Simulation summary

With r²SCAN+U, we obtain for CaNiPt3O8 (R-3m) a rms displacement along one axis at 298 K (Ca) of 0.098 Å, a rms displacement along one axis at 298 K (Ni) of 0.083 Å, a rms displacement along one axis at 298 K (Pt) of 0.072 Å and a rms displacement along one axis at 298 K (O) of 0.086 Å.
With r2SCAN meta-GGA, we obtain for L10 PdHg a rms displacement along one axis at 298 K (Pd) of 0.101 Å and a rms displacement along one axis at 298 K (Hg) of 0.092 Å.
With r²SCAN+rVV10, we obtain for Cs3Sr2UTe6 (C2/m) a rms displacement along one axis at 298 K (Cs) of 0.160 Å, a rms displacement along one axis at 298 K (Sr) of 0.125 Å, a rms displacement along one axis at 298 K (U) of 0.102 Å and a rms displacement along one axis at 298 K (Te) of 0.124 Å.
With r2SCAN meta-GGA, we obtain for LaCo2Ge2 (I4/mmm) a rms displacement along one axis at 298 K (La) of 0.077 Å, a rms displacement along one axis at 298 K (Co) of 0.078 Å and a rms displacement along one axis at 298 K (Ge) of 0.076 Å.
With r2SCAN meta-GGA, we obtain for KCa(CO3)F (potassium calcium carbonate fluoride) (P-6m2) a rms displacement along one axis at 298 K (K) of 0.121 Å, a rms displacement along one axis at 298 K (Ca) of 0.091 Å, a rms displacement along one axis at 298 K (C) of 0.093 Å, a rms displacement along one axis at 298 K (O) of 0.121 Å and a rms displacement along one axis at 298 K (F) of 0.150 Å.
Calculations on NiPdSi2 (P21/m) with r2SCAN meta-GGA yield a rms displacement along one axis at 298 K (Ni) of 0.074 Å, a rms displacement along one axis at 298 K (Pd) of 0.069 Å and a rms displacement along one axis at 298 K (Si) of 0.075 Å.
With r²SCAN+U, we obtain for MgZnNiTi3O9 (P3) a rms displacement along one axis at 298 K (Mg) of 0.072 Å, a rms displacement along one axis at 298 K (Zn) of 0.077 Å, a rms displacement along one axis at 298 K (Ni) of 0.065 Å, a rms displacement along one axis at 298 K (Ti) of 0.062 Å and a rms displacement along one axis at 298 K (O) of 0.071 Å.
Calculations on Ca4PtO6 (R-3c) with r2SCAN meta-GGA yield a rms displacement along one axis at 298 K (Ca) of 0.081 Å, a rms displacement along one axis at 298 K (Pt) of 0.055 Å and a rms displacement along one axis at 298 K (O) of 0.087 Å.
Calculations on Mn2GeSe4 (Pnma) with r2SCAN meta-GGA yield a rms displacement along one axis at 298 K (Mn) of 0.124 Å, a rms displacement along one axis at 298 K (Ge) of 0.097 Å and a rms displacement along one axis at 298 K (Se) of 0.104 Å.
Calculations on AlSiAsSe (P3m1) with r²SCAN+rVV10 yield a rms displacement along one axis at 298 K (Al) of 0.108 Å, a rms displacement along one axis at 298 K (Si) of 0.103 Å, a rms displacement along one axis at 298 K (As) of 0.103 Å and a rms displacement along one axis at 298 K (Se) of 0.107 Å.
Calculations on NaNdO2 (I4_1/amd) with r2SCAN meta-GGA yield a rms displacement along one axis at 298 K (Na) of 0.148 Å, a rms displacement along one axis at 298 K (Nd) of 0.071 Å and a rms displacement along one axis at 298 K (O) of 0.089 Å.
With r2SCAN meta-GGA, we obtain for Mg2GaSbO6 (R3) a rms displacement along one axis at 298 K (Mg) of 0.069 Å, a rms displacement along one axis at 298 K (Ga) of 0.061 Å, a rms displacement along one axis at 298 K (Sb) of 0.050 Å and a rms displacement along one axis at 298 K (O) of 0.068 Å.